First-principles data

formula; space group; theory; result
Mg₅RhPd₆; Immm, orthorhombic; DFT-r2SCAN; "permittivity at 633 nm (ε1) -11; permittivity at 633 nm (ε2) 20"
LaAu₅In; P4/nmm, tetragonal; DFT-r2SCAN; "plasma frequency 4.62 eV; rms Fermi velocity 6.21 ×10⁵ m/s; resistivity times mean free path 15.5 ×10⁻¹⁶ Ω m²; lowest plasma frequency 4.46 eV; highest plasma frequency 4.69 eV; resistivity times mean free path along best axis 15.2 ×10⁻¹⁶ Ω m²"
Ni₂Cu₃Al; Cmmm, orthorhombic; DFT-r2SCAN; "reflectance (450 nm) 58 %; reflectance (550 nm) 57 %; reflectance (633 nm) 61 %; reflectance (650 nm) 61 %"
Sc₃Zr₂Cu₃; Immm, orthorhombic; DFT-r2SCAN; "states at the Fermi level per eV per atom of its element (Sc 3d) 0.87; states at the Fermi level per eV per atom of its element (Zr 4d) 1.00; states at the Fermi level per eV per atom of its element (Cu 3d) 0.14"
Cu₇Zn₅; Cm, monoclinic; DFT-r2SCAN; volume 12.3 Å³/atom
BaMgRhIn₃; Pmma, orthorhombic; DFT-r2SCAN; "unscreened plasma energy of free electrons 3.91 eV; least unscreened plasma energy over polarisations 3.22 eV; lowest plasmon 11.17 eV; plasmonic quality −ε1/ε2 at 633 nm 0.21; sunlight absorbed by an opaque piece 41 %; daylight through a 10 nm film 27 %"
Ag₂U₃Se₈; P1̄, triclinic; r2SCAN+rVV10; "energy above hull 81 meV/atom; cohesive energy 4.56 eV/atom; density 7.10 g/cm³; formation energy with spin-orbit coupling -1.038 eV/atom"
NbFeNi₂; I4/mmm, tetragonal; DFT-r2SCAN; "nearest neighbours (Nb–Fe) 2.58 Å; nearest neighbours (Ni–Ni) 2.58 Å"
Na₂HgZnF₈; P1̄, triclinic; DFT-r2SCAN; energy of formation -2.08 eV/atom
CaRhAsF; P4/nmm, tetragonal; DFT-r2SCAN; volume 16.5 Å³/atom
La₃NiSn; P6₃/mmc, hexagonal; DFT-r2SCAN; resistivity times mean free path along worst axis 26.3 ×10⁻¹⁶ Ω m²
K₃Tl₂NpS₆; C2/m, monoclinic; r2SCAN+rVV10; states at Fermi level with spin-orbit coupling 0.42 per eV per atom